Simulation summary

When Ge on Zr's site next to La on Zr's site in monoclinic ZrO2 (space group P21/c) (charge 0, spin 1/2, about C1 symmetry, nucleus: Zr with 7 O at 2.02 to 2.37 Å, 2.13 Å from the atom with the most spin) is calculated with PBEsol on HSE06 geometries (remark: a lower, rearranged state exists), the C_Q(⁹¹Zr) is -42.1 MHz and the Voronoi spin population of the atom is -0.012 electrons.